DFT results

ordered Hf0.5Zr0.5Mn2 (F-43m) by r2SCAN meta-GGA -> calculated band-gap energy 0.00 eV
CaAg3Ga2 (Cmmm), under biaxial strain of +1% in the (001) plane by rev-vdW-DF2 -> calculated band-gap energy 0.00 eV
La2Ir2Ni (C2/m) by r2SCAN meta-GGA -> calculated band-gap energy 0.00 eV
RbCsTe (P4/nmm) by GW (G₀W₀@r2SCAN) -> calculated band-gap energy 3.11 eV
K2YBiSe3S (Pm) by DD-PBE0 -> calculated band-gap energy 2.82 eV
LaO2 (C2/m) by CAM-B3LYP -> calculated band-gap energy 8.57 eV
CuGaSn (F-43m) by HSE06 hybrid DFT -> calculated band-gap energy 0.00 eV
In2BP3 (I-4m2), uniaxial strain ∥ [001]: -3% by HSE06 hybrid DFT -> calculated band-gap energy 1.00 eV
GeIrF6 (R-3) by HSE06 hybrid DFT (remark: doubtful: it relaxed to a cell whose proportions differ from the given one's by over 8%) -> calculated band-gap energy 0.00 eV
ScTaP2 (R-3m), on the lattice of ScZrP2 by WC -> calculated band-gap energy 0.00 eV
GaN (P4_2/mnm) by HSE06 hybrid DFT -> calculated band-gap energy 3.19 eV; vs measured: GaN (wurtzite): band gap 3.5 eV (direct, T up to about 10 K)
β-WO3 (Pbcn), uniaxial strain ∥ [100]: +0.5% by DSH -> calculated band-gap energy 3.61 eV; vs measured: unstrained WO3 (monoclinic, P21/c): band gap 2.8 eV
La4Ni3Ir (Pm) by DFT (PBEsol) -> calculated band-gap energy 0.00 eV
In2Al3As4Sb (R3m) by HSE06 hybrid DFT -> calculated band-gap energy 1.07 eV
LaIrCu (P-6m2) by HSE06 hybrid DFT -> calculated band-gap energy 0.00 eV
TlAuI2 (C2/m), uniaxial strain ∥ [001]: +0.5% by DFT-LDA -> calculated band-gap energy 1.62 eV